DFT results

HfZr2MoN4 [Cm] | DFT-r2SCAN | mean interatomic distance between nitrogen and its 6 nearest neighbouring atoms: 2.283 Å
HfZrCN [C2/m], 1 + 1 superlattice | DFT-PBEsol | mean interatomic distance between nitrogen and its 6 nearest neighbouring atoms: 2.300 Å | mean interatomic distance between carbon and its 6 nearest neighbouring atoms: 2.286 Å
HfTiCN [Pm], 2 + 2 superlattice | DFT-PBE | mean interatomic distance between nitrogen and its 6 nearest neighbouring atoms: 2.240 Å | mean interatomic distance between carbon and its 6 nearest neighbouring atoms: 2.225 Å
Ta2Nb4C3N3 [Pc], 2 + 2 superlattice | DFT-PBE | mean interatomic distance between nitrogen and its 6 nearest neighbouring atoms: 2.254 Å | mean interatomic distance between carbon and its 6 nearest neighbouring atoms: 2.251 Å